Computed values

1. Y3NiGe3 [C2/m]: r²SCAN electrical resistivity of a square nanowire 8 nm wide at 300 K (r2SCAN, with any SOC correction) 100.0 uOhm cm, Drude relaxation time at 300 K (r2SCAN, with any spin-orbit correction) 9.5 fs, r2SCAN Ziman electron-phonon resistivity at 77 K, SOC-corrected where applicable 14.96 uOhm cm, plasma energy ħω_p (r2SCAN) 2.40 eV, relative increase in electron-phonon resistivity with temperature at 300 K in r²SCAN (spin-orbit correction included, if any) 0.356 % per K, resistivity along the most resistive direction divided by that along the least resistive (r²SCAN, any spin-orbit correction included) 1.36
2. K2NaGaAs2 [Ibam]: r²SCAN bulk modulus B 24 GPa
3. 2H delafossite cuprous aluminate, (10-10) surface plane: r2SCAN+U surface energy γ 1.1 J m⁻²
4. RbNaO [P4/nmm]: rev-vdW-DF2 net spin moment 0.0 μ_B/atom
5. CrHf2O6 [P-1]: Boltzmann equation in r2SCAN+U (remark: without scattering by spins) lattice thermal conductivity anisotropy κ_max/κ_min at 300 K (r2SCAN+U, BTE) 1.61, minimum over directions of the lattice thermal conductivity κ_l at 300 K from Boltzmann transport using r2SCAN with a Hubbard U correction 9.38 W m⁻¹ K⁻¹, average lattice thermal conductivity at 300 K (r2SCAN+U) 12.23 W m⁻¹ K⁻¹
6. SrCu2O2 [I4_1/amd], carriers: both: full matrix elements in PBEsol, on HSE06's bands electron mobility calculated with full electron–phonon matrix elements 110 cm²/Vs
7. CrNi9Ge2 [P4/mmm]: r²SCAN (remark: the magnetic order is undecided) net spin moment 0.2 μ_B/atom
8. Hf2TiO6 [Pbcn], gap: G0W0: the Bethe-Salpeter equation (on r2SCAN's bands) E_b^BSE (lowest singlet exciton) 1.009 eV, splitting between the lowest singlet and the lowest bright exciton 207 meV, energy spacing from the lowest singlet exciton (S_1) to the first nondark one 97 meV, total oscillator strength density of the lowest-lying bright exciton 0.64 per nm³, polarization-maximized oscillator strength of the lowest bright excitonic transition 1.9 per nm³, E(S_1) − E(T_1) 67.8 meV
9. Cd4Al6O12Te [I-43m], (100) surface: r²SCAN surface energy γ 1.6 J m⁻²
10. Hf2AlC MAX phase [P6_3/mmc], (20-21) surface plane: PBEsol surface energy γ 2.2 J m⁻²
11. Rb2Mn3O4 [Ibam]: HSE06 calculated bandgap 2.4 eV
12. As2OSe2 [P-1], (01-1) surface plane: r2SCAN+rVV10 surface energy γ 0.3 J m⁻²
13. PaCo12B6 [R-3m]: r²SCAN ΔE_f -0.3 eV atom⁻¹
14. BaMgO2 [P3121]: r²SCAN high-frequency dielectric constant ε_∞ 3.40, lowest optical phonon frequency at Γ 85 cm-1, wavenumber of the highest vibrational mode at the Brillouin zone center with TO–LO splitting 669 cm-1, frequency of the softest polar mode 163 cm-1, static birefringence 0.184
15. CuGa2AsTe2 [Cmc21]: r2SCAN+rVV10 average volume per atom 26 Å³ per atom
16. Ni2VAl [Fm-3m]: r²SCAN calculated bandgap 0.0 eV [lab value: band gap = 0 eV (Heusler, a metal, no gap)]
17. SrZnAsF [P4/nmm]: HSE06 calculated lowest direct bandgap 1.50 eV, bandgap calculated with spin–orbit coupling (SOC) 1.40 eV, ρ 5.28 g/cm^3, energy relative to competing phases -4 meV atom⁻¹
18. CsCaInO3 [Cmcm]: r²SCAN ρ 4.57 g/cm^3, cohesive energy 4.33 eV atom⁻¹
19. Pt3Cd2 [R32]: r²SCAN average volume per atom 20 Å³ per atom
20. Ag2ZnSiO4 [Pc]: r2SCAN, without spin-orbit coupling, over all directions conduction-band effective mass 0.36 mₑ
21. LiHfAu4 [C2/m]: r²SCAN net spin moment 0.0 μ_B/atom
22. Sc3Hf2N4 [C2/m], (31-2) surface plane: r²SCAN surface energy γ 1.5 J m⁻²
23. spinel HgAl2S4: Boltzmann equation in r2SCAN+rVV10 proportion of κ_L due to wave-like phonon tunnelling at 300 K (Boltzmann equation, r2SCAN) 12.05 %, κ_L anisotropy (max/min) at 300 K from the r²SCAN phonon BTE 1.00, 300 K lattice thermal conductivity (LTC) in the lowest-κ direction from r2SCAN Boltzmann transport calculations 3.84 W m⁻¹ K⁻¹, average phonon linewidth-to-frequency ratio at 300 K from the Boltzmann transport equation with r2SCAN 2.25 %, mean phonon thermal conductivity κ_ph at 300 K calculated using r2SCAN with van der Waals corrections 3.84 W m⁻¹ K⁻¹
24. Ti2Ag5 [I4/mmm]: r²SCAN modulus of rigidity 39 GPa, modulus of elasticity 104 GPa